Calculated properties

Task: estimate the RPBE//r2SCAN+rVV10 result for the etch step *MoF2 + *F → MoF3(g) (the Mo is an adatom, and takes F from the terrace) on Mo(110) with 0.9 F/nm² on the terrace (1.12 nm² cell) (remark: not checked against measurements).
Answer: E_act 0.79 eV

Q: What does a mean-field microkinetic model on optB88-vdW//rev-vdW-DF2 (worse than guessing on published processes) give for thermal ALD of PtSi on Si-terminated PtSi(011) (axes b < a < c) from Pt(CH3)3Cp, then Si3H8 (doses: 10 Pa for 2 s then 100 Pa for 10 s, with 5 s purges) (remark: this model missed its lab check; the model has no sink for the precursor's carbon, so any that stays limits growth; saturation is unsure, as dense layers rebuild the surface; no growth of PtSi, with solid SiC favoured; that may be false, as this functional puts deposition too far uphill)?
A: The net Pt gain per ALD cycle at a substrate temperature of 100 °C is 0.00 atoms/nm², the net Si gain per ALD cycle at a substrate temperature of 100 °C is 0.00 atoms/nm², the net Pt gain per ALD cycle at a substrate temperature of 200 °C is 0.00 atoms/nm² and the net Si gain per ALD cycle at a substrate temperature of 200 °C is 0.00 atoms/nm².

Task: estimate the scalar-relativistic r2SCAN result for the La–W pair (neutral atoms, isolated) (lowest electronic state found, head-on collision, by centre-of-mass energy) (remark: not checked against measurements).
Answer: distance of closest approach at 1000 eV 0.757 Å and distance of closest approach at 3000 eV 0.560 Å

Task: estimate the ωB97M-V/SMD//B3LYP-D4 result for the aqueous oxidation of the Si-Si bond of SiH-Si at a corner of a ten-atom cage cut from silicon and capped with H, as on a (111) face (a cluster model of silicon) by peracetic acid (3 further explicit waters, etchant at 1 mol/L, one-step oxidation) (remark: this method missed its lab check).
Answer: electronic energy of the entrance-channel complex relative to the separated-reactant asymptote -31.7 kJ/mol, electronic energy of the transition state relative to the separated reactants (2 Si-O bonds form, Si-Si breaks, O-O breaks and H transfer) 70.1 kJ/mol and E_el(product complex) − E_el(separated reactants) -506.0 kJ/mol